When an N atom (in C4H13HfN2O; bonded to 2 C and Hf; one of 2 alike) of the adsorbed product of the step O-Hf(C5H5)(NMe2)2* + H2O → O-Hf(NMe2)2(OH)* + CpH (earlier: HfCp(NMe2)3 binds at O-H and loses NMe2 as HNMe2) on hydroxylated α-cristobalite SiO2(101) (single silanols, 4.9 OH/nm²) (coverage 0.61 × 10¹⁴ cm⁻²) is calculated with PBEsol ΔSCF on r2SCAN+rVV10 geometries (remark: not checked against measurements; the product may have lower forms), the core-level N 1s binding-energy shift (relative to N bonded to 2 C and Hf in gaseous HfCp(NMe2)3, a mean over 3 such atoms) is 0.69 eV.